{"compound": "ZrTi3Se8", "space_group": "R-3m", "method": "HSE06+D3(BJ)", "remark": "without LO-TO splitting", "highest zone-center phonon [cm-1]": 326}
{"compound": "RbBaCl3", "space_group": "P4/mbm", "method": "PET-OMAD-S (machine-learned potential)", "formation energy [eV/atom]": -2.3}
{"compound": "Ta2Mn3Al", "space_group": "P4/mmm", "method": "PET-OMat-S (machine-learned potential)", "remark": "without LO-TO splitting", "highest zone-center phonon [cm-1]": 327}
{"compound": "Ba2OsBiO6", "space_group": "R-3", "method": "TASK", "largest spin moment on one atom [μB]": 2.323}